Q: What does r²SCAN+rVV10 give for a neutral Bi vacancy in CsPd2Bi2 (space group C2/m) (Bi-rich)?
A: The E_form is 1.73 eV.